Compound & Method & Remark & Electron injection barrier [eV] & Hole injection barrier [eV] \\
\hline
Pm-3n Nb3Ge(100) on Pna21 MgSiN2(010) & r2SCAN+rVV10 with HSE06 band edges & this method failed a lab check: a barrier's change between two metals on one substrate & 2.52 & 3.06 \\
TaB2(0001) contact on Sr2NI(0001) & r2SCAN+rVV10 with HSE06 band edges & this method failed a lab check: a barrier's change between two metals on one substrate & 0.807 & 1.99 \\